Calculated properties

reduced-density amorphous InGaZnO4 (ρ = 5.53 g cm⁻³), O atom (bonded to 2 In and 2 Ga at 1.86 to 2.39 Å), pristine, quenched model 6 by r²SCAN with semicore states (remark: such values missed their lab check; a learned potential made the glass) → C_Q(¹⁷O) -3.31 MHz